First-principles data

## amorphous InGaZnO4 of low density (5.53 g/cm³), O atom (bonded to 2 In and 1 Zn; 2.99 Å from the defect) at an O vacancy holding two H (charge 0; as two H on metals; the missing O was bonded to 1 In and 2 Ga; nearest metals Ga at 1.6 Å, In at 2.2 Å, Ga at 2.5 Å, Zn at 2.9 Å and Ga at 3.6 Å)
LAK on r2SCAN geometries results
remark: such values missed their lab check; a learned potential made the glass
NQCC C_Q for ¹⁷O: 5.52 MHz